First-principles data

Q: What does HSE06 ΔSCF on r2SCAN geometries give for an O atom (neighbours Ga at 1.80 Å (which has 3 O), Zn at 1.93 Å (4 O), Zn at 1.95 Å (4 O); 2.88 Å from the defect) at an O vacancy holding two H (charge 0; as two H on metals; the missing O was bonded to 2 Ga and 1 Zn; nearest metals Ga at 1.7 Å, Ga at 1.9 Å, Zn at 3.4 Å, In at 3.9 Å and Ga at 4.1 Å) in amorphous InGaZnO4 of low density (5.24 g/cm³) (remark: not checked against measurements; a learned potential made the glass)?
A: The EB(O 1s) − ⟨EB(O 1s, defect-free film)⟩ is -0.35 eV.